orthorhombic Np3Se5 (space group Pnma) was studied in r2SCAN, where its spin contribution to the total magnetic moment with SOC equals 10.63 μB per formula unit.
La5ZnSn2 (space group I4/mcm) was studied in r2SCAN, where its spin contribution to the total magnetic moment with SOC equals 1.04 μB per formula unit.
monoclinic Y15HfO24 (space group C2) was studied in r2SCAN, where its spin contribution to the total magnetic moment with SOC equals 1.00 μB per formula unit.
Within r2SCAN+rVV10, cubic GaNb4Te4Se4 (space group F-43m) is found to have a spin contribution to the total magnetic moment with SOC of 1.00 μB per formula unit.
Within r2SCAN, monoclinic K4Pa3Si4O17 (space group C2/m) is found to have a spin contribution to the total magnetic moment with SOC of 0.86 μB per formula unit.
Ni14AlSb (space group P4/mmm) was studied in r2SCAN, where its spin contribution to the total magnetic moment with SOC equals 7.29 μB per formula unit.
Within r2SCAN, Cs2ScW3O12 (space group R-3m) is found to have a spin contribution to the total magnetic moment with SOC of 1.00 μB per formula unit.
triclinic RbLi2SnF8 (space group P-1) was studied in r2SCAN, where its spin contribution to the total magnetic moment with SOC equals 1.00 μB per formula unit.
tetragonal Sc5Te4 (space group I4/m) was studied in r2SCAN+rVV10, where its spin contribution to the total magnetic moment with SOC equals 4.49 μB per formula unit.
tetragonal Sr4SnBi (space group P4/mmm) was studied in r2SCAN, where its spin contribution to the total magnetic moment with SOC equals 0.87 μB per formula unit.
monoclinic La4IrSi (space group P21/m) was studied in r2SCAN, where its spin contribution to the total magnetic moment with SOC equals 0.60 μB per formula unit.
monoclinic Cs6Au2I2Br (space group C2/m) was studied in r2SCAN+rVV10, where its spin contribution to the total magnetic moment with SOC equals 0.99 μB per formula unit.
triclinic SrBi4Fe5O15 (space group P1) was studied in r2SCAN+U, where its spin contribution to the total magnetic moment with SOC equals 3.99 μB per formula unit.
orthorhombic HfVFe (space group Amm2) was studied in r2SCAN, where its spin contribution to the total magnetic moment with SOC equals 0.78 μB per formula unit.
Within r2SCAN, Ag2AuF3 (space group C2/m) is found to have a spin contribution to the total magnetic moment with SOC of 0.65 μB per formula unit.
tetragonal Y2Ni3AuGa4 (space group P-4m2) was studied in r2SCAN, where its spin contribution to the total magnetic moment with SOC equals 0.44 μB per formula unit.
Within r2SCAN+rVV10, Nb3WSe2S6 (space group Imm2) is found to have a spin contribution to the total magnetic moment with SOC of 1.86 μB per formula unit.
Within r2SCAN, tetragonal Y4Ir3Au (space group P4/mmm) is found to have a spin contribution to the total magnetic moment with SOC of 0.56 μB per formula unit.
Within r2SCAN, Sc7Hf (space group Fm-3m) is found to have a spin contribution to the total magnetic moment with SOC of 2.16 μB per formula unit.
tetragonal La3AuIn2 (space group P4/mmm) was studied in r2SCAN, where its spin contribution to the total magnetic moment with SOC equals 0.29 μB per formula unit.
Within r2SCAN, rhombohedral Sr2IrAl2 (space group R-3m) is found to have a spin contribution to the total magnetic moment with SOC of 0.37 μB per formula unit.
tetragonal Ca2Sb (space group P4/nmm) was studied in r2SCAN+rVV10, where its spin contribution to the total magnetic moment with SOC equals 0.98 μB per formula unit.
Within r2SCAN, Ac3I2O10 (space group I4/mmm) is found to have a spin contribution to the total magnetic moment with SOC of 0.84 μB per formula unit.
Within r2SCAN, monoclinic Ag3PtCl2F6 (space group C2/m) is found to have a spin contribution to the total magnetic moment with SOC of 0.00 μB per formula unit.
orthorhombic La3SbP (space group Pnma) was studied in r2SCAN+rVV10, where its spin contribution to the total magnetic moment with SOC equals 0.92 μB per formula unit.
orthorhombic La5RhSb2 (space group Pnma) was studied in r2SCAN+rVV10, where its spin contribution to the total magnetic moment with SOC equals 0.18 μB per formula unit.
Within r2SCAN, orthorhombic Ta2VB4 (space group Immm) is found to have a spin contribution to the total magnetic moment with SOC of 0.07 μB per formula unit.
Within r2SCAN, tetragonal Ni9ZnSn2 (space group P4/mmm) is found to have a spin contribution to the total magnetic moment with SOC of 2.20 μB per formula unit.
Within r2SCAN, tetragonal Ni5Ir3 (space group P4/mmm) is found to have a spin contribution to the total magnetic moment with SOC of 3.89 μB per formula unit.
Within r2SCAN, orthorhombic Y3ZnSn2 (space group Pnma) is found to have a spin contribution to the total magnetic moment with SOC of 0.33 μB per formula unit.
orthorhombic HfZrPt (space group Fmmm) was studied in r2SCAN, where its spin contribution to the total magnetic moment with SOC equals 0.11 μB per formula unit.
Within r2SCAN, tetragonal Sr4AgAu (space group P4/mmm) is found to have a spin contribution to the total magnetic moment with SOC of 0.13 μB per formula unit.